Computed values

1. trigonal ordered HfSe1.8Te0.2 (P3m1), (0001)-plane biaxial strain: +2%, cell clamped out of plane: TM density of states within about 0.4 eV of the Fermi level 0.175 states/eV per atom